{"compound": "ScCu14Al", "space_group": "Pmm2", "method": "DFT (r2SCAN)", "K_0 [GPa]": 145}
{"compound": "LiReN2", "space_group": "P63/mmc", "method": "DFT (r2SCAN)", "K_0 [GPa]": 202}
{"compound": "SrNiO3", "space_group": "Pbca", "method": "r2SCAN+U", "density [g cm⁻³]": 5.36, "ΔE vs. competing phases [meV per atom]": -48}
{"compound": "Sr9Bi2Te6", "space_group": "P-1", "method": "r2SCAN+rVV10", "G-modulus [GPa]": 19, "Young's modulus [GPa]": 47}
{"compound": "TiMo3C4 (11-2) surface", "space_group": "Pm", "method": "DFT (r2SCAN)", "surface energy σ [J/m²]": 2.23}
{"compound": "Hf3IrPtCuInSnSb", "space_group": "P3m1", "method": "DFT (r2SCAN)", "formation energy [eV/atom]": -0.77}
{"compound": "Sr7Nb2O12 (01-12) surface", "space_group": "R32", "method": "DFT (r2SCAN)", "remark": "on (01−12), with the saddle 0.08 eV below the gas", "r2SCAN H2(g) dissociative chemisorption barrier [eV]": 0}
{"compound": "Na4AgAsSe", "space_group": "Imma", "method": "DFT (r2SCAN)", "net spin moment [μ_B/atom]": 0.00}